Hf2SiGe in Pmmm by PBEsol -> density 10.75 g/cm³, mean distance to the nearest neighbour 2.708 Å, lattice constant a 3.774 Å, lattice constant b 3.885 Å, lattice constant c 4.823 Å, mean distance from the Hf site to its 12 nearest neighbours 2.956 Å
Hf<sub>2</sub>LaCsSe<sub>6</sub> in P-6m2 by PBEsol -> density 6.965 g/cm³, mean distance to the nearest neighbour 2.816 Å, lattice constant a 7.013 Å, lattice constant c 6.172 Å, mean distance from the Hf site to its 6 nearest neighbours 2.645 Å
C1b NiMnSb by PBEsol -> density 7.930 g/cm³, mean distance to the nearest neighbour 2.520 Å, lattice constant a 5.820 Å, mean distance from the Ni site to its 8 nearest neighbours 2.520 Å; vs experiment: density 7530 kg/m³, or 7.53 g/cm³ (C1_b half-Heusler), a = 5.927 Å (half-Heusler C1b)
LaNbO<sub>4</sub> (lanthanum orthoniobate) in P-4m2 by PBE -> density 6.380 g/cm³, mean distance to the nearest neighbour 2.159 Å, lattice constant a 3.643 Å, lattice constant c 5.800 Å, mean distance from the La site to its 4 nearest neighbours 2.288 Å; vs experiment: LaNbO4 (monoclinic, C2/c): density 5.906 g/cm³ (powder, X-ray density, XRD unit cell)